{"compound": "Ga2SeS", "space_group": "Pmn21", "system": "Bi substituting for Se (site 1 of 2), 1 in 8", "method": "r²SCAN+D3(BJ)", "remark": "doubtful", "substitution energy [eV]": 2.5}
{"compound": "Al4B2As3Sb3", "space_group": "Cm", "system": "Ge substituting for Sb (site 2 of 3), 1 in 9", "method": "PBEsol", "remark": "doubtful: it relaxed to a cell whose proportions differ from the given one's by over 8%", "substitution energy [eV]": 0.1}
{"compound": "Ba5 Bi1 Ge2", "space_group": "Fmmm", "system": "aluminum incorporated on the germanium sublattice, site fraction 1/8", "method": "PET-OMat-S (machine-learned potential)", "substitution energy [eV]": 1.1}
{"compound": "NaCrSe2", "space_group": "R3m", "system": "Cl substituting for Se (site 2 of 2), 1 in 14", "method": "SevenNet-0 (machine-learned potential)", "substitution energy [eV]": -0.6}
{"compound": "niobium oxide dibromide", "system": "vanadium incorporated on the niobium sublattice in a sheet, site fraction 1/8", "method": "PET-OMAD-S (machine-learned potential)", "substitution energy [eV]": 0.8}
{"compound": "O7 Sr1 V3", "space_group": "Pmmn", "system": "tantalum incorporated on the vanadium sublattice (9-fold site), site fraction 1/12", "method": "PBEsol", "substitution energy [eV]": 0.1}
{"compound": "ordered Hg0.75Zn0.25S0.5Se0.5", "space_group": "Pmm2", "system": "arsenic incorporated on the selenium sublattice, site fraction 1/8", "method": "PBEsol", "substitution energy [eV]": 1.3}
{"compound": "Ni8In2P", "space_group": "P4/mmm", "system": "Se substituting for P, 1 in 4", "method": "PET-OMAD-S (machine-learned potential)", "substitution energy [eV]": 1.7}
{"compound": "Ga2 Ir2 La1 Sr1", "space_group": "P-3m1", "system": "copper incorporated on the iridium sublattice, site fraction 1/8", "method": "MACE-MPA-0 (machine-learned potential)", "substitution energy [eV]": 0.7}
{"compound": "C15 TaV2", "space_group": "Fd-3m", "system": "cadmium incorporated on the tantalum sublattice, site fraction 1/8", "method": "PBEsol", "substitution energy [eV]": 1.5}
{"compound": "As4 K7 Nb1", "space_group": "Pmn2_1", "system": "strontium incorporated on the potassium sublattice (3-fold site), site fraction 1/14", "method": "LDA", "remark": "doubtful: it includes the strain energy of another functional's geometry", "substitution energy [eV]": 0.0}
{"compound": "Pd1 Te4 V1", "system": "iron incorporated on the vanadium sublattice in a sheet, site fraction 1/6", "method": "SevenNet-0 (machine-learned potential)", "substitution energy [eV]": 0.6}